Calculated properties

With RPBE, we obtain for the (001) surface of Co4AlB4 in Immm, No. 71 a hydrogen adsorption energy calculated with the RPBE functional of -0.15 eV, a sulfur adsorption energy calculated with the RPBE functional of -1.89 eV and a difference in energy of adsorption (H minus S) at the GGA-RPBE level of 1.74 eV.

With RPBE, we obtain for the (2-1-14) surface of Ba21OSe6S8F12 in P-31m, No. 162 a hydrogen adsorption energy calculated with the RPBE functional of 0.36 eV.

With RPBE, we obtain for the (110) surface of TaWCoSn in I4/mmm (slab: large) a hydrogen adsorption energy calculated with the RPBE functional of -0.69 eV.

Calculations on the (100) surface of Hf3NiSb7 in Pnma, No. 62 with RPBE yield a hydrogen adsorption energy calculated with the RPBE functional of 0.04 eV.

Calculations on Cu11ZnGa4 in Cm with RPBE (remark: relaxed again to a volume 8% larger than its try's) yield a hydrogen adsorption energy calculated with the RPBE functional of -0.06 eV, an energy of adsorption of CH3 (GGA-RPBE) of 0.98 eV and a H adsorption energy minus CH3 adsorption energy (RPBE) of -1.04 eV.

With RPBE, we obtain for the (111) surface of RhIrP in F-43m, No. 216 a hydrogen adsorption energy calculated with the RPBE functional of -0.13 eV, a sulfur adsorption energy calculated with the RPBE functional of -0.85 eV and a difference in energy of adsorption (H minus S) at the GGA-RPBE level of 0.72 eV.

With RPBE, we obtain for Mo3Sb6As in I4/mmm, No. 139 (remark: −0.30 eV on another face) a hydrogen adsorption energy calculated with the RPBE functional of 0.08 eV.

With RPBE, we obtain for the (0001) surface of CoTa3Se6 in P6322 (slab: large) a hydrogen adsorption energy calculated with the RPBE functional of 0.18 eV, an energy of adsorption of OH (GGA-RPBE) of -0.36 eV and a H adsorption energy minus OH adsorption energy (RPBE) of 0.54 eV.